| Compound | Space group | Method | Result |
|---|---|---|---|
| tetragonal YScO2S | P4mm, tetragonal | r2SCAN shifted to the HSE06 gap | RI (long-wavelength limit) 2.10; clamped-ion dielectric permittivity ε(∞) 4.42; refractive index at 589 nm 2.16; birefringence Δn at long wavelengths 0.003; Δn at 589 nm 0.008; V-number 27 |
| monoclinic K2Nb3Cl9 | C2/m, monoclinic | r2SCAN+rVV10 shifted to the HSE06 gap | RI (long-wavelength limit) 2.41; clamped-ion dielectric permittivity ε(∞) 5.79; refractive index at 589 nm 1.97; birefringence Δn at long wavelengths 0.015; Δn at 589 nm 0.156; photon energy hν at the 1 per micron onset of direct absorption 1.56 eV |
| K3Na3MnBr8 | R-3m | r2SCAN+U+rVV10 shifted to the HSE06 gap | RI (long-wavelength limit) 1.67; clamped-ion dielectric permittivity ε(∞) 2.80; refractive index at 589 nm 1.70; birefringence Δn at long wavelengths 0.004; Δn at 589 nm 0.004; V-number 35 |
| monoclinic C6H10O5 | C2, monoclinic | r2SCAN+rVV10 shifted to the HSE06 gap | RI (long-wavelength limit) 1.59; clamped-ion dielectric permittivity ε(∞) 2.52; refractive index at 589 nm 1.60; birefringence Δn at long wavelengths 0.075; Δn at 589 nm 0.080; V-number 71 |
| tetragonal TlInPo2 | I4/mcm, tetragonal | r2SCAN+rVV10 shifted to the HSE06 gap | RI (long-wavelength limit) 3.93; clamped-ion dielectric permittivity ε(∞) 15.4; refractive index at 589 nm 4.87; birefringence Δn at long wavelengths 0.144; Δn at 589 nm 0.933; photon energy hν at the 1 per micron onset of direct absorption 0.99 eV |
| trigonal Rb3TlMn2Br8 | P-3m1, trigonal | r2SCAN+U+rVV10 shifted to the HSE06 gap | RI (long-wavelength limit) 1.76; clamped-ion dielectric permittivity ε(∞) 3.09; refractive index at 589 nm 1.80; birefringence Δn at long wavelengths 0.059; Δn at 589 nm 0.064; V-number 23 |
| Pr3Al4AmO12 | C2 | r2SCAN shifted to the HSE06 gap | RI (long-wavelength limit) 1.96; clamped-ion dielectric permittivity ε(∞) 3.83; refractive index at 589 nm 1.99; birefringence Δn at long wavelengths 0.041; Δn at 589 nm 0.073; V-number 27 |
| monoclinic Sr5Ca3Mn7TiO24 | Cm, monoclinic | r2SCAN+U shifted to the HSE06 gap | RI (long-wavelength limit) 2.55; clamped-ion dielectric permittivity ε(∞) 6.50; refractive index at 589 nm 2.90; birefringence Δn at long wavelengths 0.016; Δn at 589 nm 0.031; photon energy hν at the 1 per micron onset of direct absorption 2.34 eV |
| monoclinic Cs2K3NpO6 | C2/m, monoclinic | r2SCAN shifted to the HSE06 gap | RI (long-wavelength limit) 1.80; clamped-ion dielectric permittivity ε(∞) 3.23; refractive index at 589 nm 1.84; birefringence Δn at long wavelengths 0.010; Δn at 589 nm 0.013; V-number 24 |
| trigonal KGaW2O8 | P-3m1, trigonal | r2SCAN shifted to the HSE06 gap | RI (long-wavelength limit) 1.79; clamped-ion dielectric permittivity ε(∞) 3.20; refractive index at 589 nm 1.82; birefringence Δn at long wavelengths 0.041; Δn at 589 nm 0.043; V-number 40 |
| cubic TlPd3O4 | Fm-3m, cubic | r2SCAN shifted to the HSE06 gap with spin–orbit coupling | RI (long-wavelength limit) 2.98; clamped-ion dielectric permittivity ε(∞) 8.86; refractive index at 589 nm 3.39; photon energy hν at the 1 per micron onset of direct absorption 2.37 eV; calculated energy difference ΔE (absorption onset minus band gap) 0.06 eV; photon energy hν at the 10 per micron onset of direct absorption 2.77 eV |
| triclinic C6H4N3Cl | P-1, triclinic | r2SCAN+rVV10 shifted to the HSE06 gap | RI (long-wavelength limit) 1.93; clamped-ion dielectric permittivity ε(∞) 3.72; refractive index at 589 nm 2.01; birefringence Δn at long wavelengths 0.607; Δn at 589 nm 0.714; V-number 15 |